Calculations on K2NaGaAs2 [Ibam] with r²SCAN yield an E_form of -0.65 eV atom⁻¹.